Computed values

Within r2SCAN + T-matrix, a Co-on-C substitution in 4H-carborundum in P6_3mc, no. 186 (4H, Co_C(k), q = +1, Co atom relaxed off-site, akin to an Co_i–vacancy complex) (remark: not checked against measurements; the defect's scattering is probably a little low; a charged defect's resonance can depend on the cell's size) is found to have a lowest frequency of resonant phonon scattering, identified from phase shifts, sharp or broad of 3.2 THz.

Interstitial Fe in diamond cubic Si in Fd-3m (neutral, 2 unpaired electrons) was studied in r2SCAN + T-matrix (remark: not checked against measurements; leaves out scattering by the defect's spin or reorientation), where its lowest frequency of resonant phonon scattering, identified from phase shifts, sharp or broad equals 5.5 THz.

An Al-on-In substitution in InAs (indium monoarsenide) (charge state q = 0) was studied in PBEsol (partly with r2SCAN force constants) + T-matrix (remark: not checked against measurements; the host's gap nearly or wholly closes in this functional), where its lowest frequency of resonant phonon scattering, identified from phase shifts, sharp or broad equals 1.8 THz.

A B-on-N substitution in AlN (aluminium nitride) (net charge +4, off-centre B in the optimised geometry, akin to an interstitial with an adjacent vacancy) was studied in HSE06 (partly with r2SCAN force constants) + T-matrix (remark: not checked against measurements; the defect's scattering is probably a little low; a charged defect's resonance can depend on the cell's size), where its lowest frequency of resonant phonon scattering, identified from phase shifts, sharp or broad equals 4.6 THz.

Within r2SCAN + T-matrix, V on C's site in C in Fd-3m (charge +1, V relaxed off the site) (remark: not checked against measurements) is found to have a lowest frequency of resonant phonon scattering, identified from phase shifts, sharp or broad of 9.0 THz.

Within HSE06 (partly with r2SCAN force constants) + T-matrix, a Cu interstitial in alpha-gallium sesquioxide (in the q = +1 charge state) (remark: not checked against measurements; the defect's scattering is probably a little low; a charged defect's resonance can depend on the cell's size; rough, as an atom is too loosely held to be harmonic) is found to have a lowest frequency of resonant phonon scattering, identified from phase shifts, sharp or broad of 1.8 THz.

A Fe-on-Ga substitution in ZnInGaO4 (IGZO) in R3m, no. 160 (ordered model, q = +1, spin moment 4 μ_B) was studied in r2SCAN + T-matrix (remark: not checked against measurements; the defect's scattering is probably a little low; a charged defect's resonance can depend on the cell's size; leaves out scattering by the defect's spin or reorientation; the change in the bonds probably reaches beyond the atoms calculated; the real, disordered material conducts heat much less well), where its lowest frequency of resonant phonon scattering, identified from phase shifts, sharp or broad equals 5.0 THz.

Within HSE06 (partly with r2SCAN force constants) + T-matrix, a Pb-on-Ga substitution in GaN (gallium mononitride) (in the q = +1 charge state) (remark: not checked against measurements; the defect's scattering is probably a little low; a charged defect's resonance can depend on the cell's size; from a small supercell, whose images affect the defect strongly) is found to have a lowest frequency of resonant phonon scattering, identified from phase shifts, sharp or broad of 2.9 THz.

An Al-on-Ga substitution in GaAs (gallium monoarsenide) (charge state q = 0) was studied in r2SCAN + T-matrix (remark: not checked against measurements), where its lowest frequency of resonant phonon scattering, identified from phase shifts, sharp or broad equals 3.5 THz.

Within PBEsol (partly with r2SCAN force constants) + T-matrix, a Na interstitial in MgO (magnesium monoxide) (in the q = +1 charge state) (remark: not checked against measurements; the defect's scattering is probably a little low; a charged defect's resonance can depend on the cell's size) is found to have a lowest frequency of resonant phonon scattering, identified from phase shifts, sharp or broad of 1.8 THz.

Within HSE06 (partly with r2SCAN force constants) + T-matrix, a Ni interstitial in InP (indium monophosphide) (defect charge +1, spin magnetic moment 1 μ_B) (remark: not checked against measurements; the defect's scattering is probably a little low; a charged defect's resonance can depend on the cell's size; leaves out scattering by the defect's spin or reorientation; from a small supercell, whose images affect the defect strongly) is found to have a lowest frequency of resonant phonon scattering, identified from phase shifts, sharp or broad of 1.5 THz.

Within HSE06 (partly with r2SCAN force constants) + T-matrix, an As interstitial in zincblende boron monophosphide in F-43m, no. 216 (in the q = +1 charge state) (remark: not checked against measurements; from a small supercell, whose images affect the defect strongly) is found to have a lowest frequency of resonant phonon scattering, identified from phase shifts, sharp or broad of 3.2 THz.

Within PBEsol (partly with r2SCAN force constants) + T-matrix, Sc on Al's site in alpha-Al2O3 in R-3c (neutral) (remark: not checked against measurements) is found to have a lowest frequency of resonant phonon scattering, identified from phase shifts, sharp or broad of 7.1 THz.

Zr on Ge's site in zinc-blende GeSi in F-43m (ordered model, neutral, Zr relaxed off the site) was studied in r2SCAN + T-matrix (remark: not checked against measurements; the real, disordered material conducts heat much less well), where its lowest frequency of resonant phonon scattering, identified from phase shifts, sharp or broad equals 2.4 THz.

Within HSE06 (partly with r2SCAN force constants) + T-matrix, substitutional Cr in Ge (germanium) (-1 charge state with 3 unpaired e⁻) (remark: not checked against measurements; leaves out scattering by the defect's spin or reorientation; from a small supercell, whose images affect the defect strongly) is found to have a lowest frequency of resonant phonon scattering, identified from phase shifts, sharp or broad of 0.83 THz.

A vacancy on the Ge sublattice of argutite (germanium(IV) oxide) (in the q = -4 charge state) was studied in HSE06 (partly with r2SCAN force constants) + T-matrix (remark: not checked against measurements; the defect's scattering is probably a little low; a charged defect's resonance can depend on the cell's size; the change in the bonds probably reaches beyond the atoms calculated; a lower structure may have been missed; this charge state may not be the stable one), where its lowest frequency of resonant phonon scattering, identified from phase shifts, sharp or broad equals 4.6 THz.